Computed values

r2SCAN meta-GGA gives ScNbO4 in Cmmm, no. 65 a heat of formation of -3.35 eV atom⁻¹.

DFT (PBEsol) gives Zn3S2Se in P3m1 (P3m1 order with 17% unlike pairs) a heat of formation of -0.75 eV atom⁻¹.

r2SCAN meta-GGA predicts that BaPbZr2O6 in Pmm2 has a heat of formation of -3.15 eV atom⁻¹.

PET-OMAD-S (machine-learned potential) gives Ti3Pb in P6_3/mmc, no. 194 a heat of formation of -0.13 eV atom⁻¹.

DFT (PBE) predicts that CaHfNi2C2 in P-4m2, no. 115 has a heat of formation of -0.32 eV atom⁻¹.

PET-OMat-S (machine-learned potential) gives WAl in Cmcm a heat of formation of 0.06 eV atom⁻¹.

r2SCAN meta-GGA predicts that Sr2NbRuO6 in I4/m, no. 87 has a heat of formation of -2.74 eV atom⁻¹.

r2SCAN+D3(BJ)+SOC gives ordered Ta0.75Nb0.25C in Pm-3m, no. 221 a heat of formation of -0.73 eV atom⁻¹.

DFT (PBE) predicts that CaSrZrSnO6 in P4/mmm, no. 123 has a heat of formation of -2.77 eV atom⁻¹.

Experimentally, Li3PO4 (phase not stated) has a formation enthalpy of -2095.8 kJ/mol (298.15 K). SevenNet-0 (machine-learned potential) predicts that Li3PO4 in I4/mmm has a heat of formation of -1.95 eV atom⁻¹.

DFT-LDA predicts that Co6PtNi in P-6m2, no. 187 (remark: doubtful: it includes the strain energy of another functional's geometry) has a heat of formation of -0.02 eV atom⁻¹.

SevenNet-0 (machine-learned potential) gives Ca2TiPbO6 in Fm-3m, no. 225 a heat of formation of -2.29 eV atom⁻¹.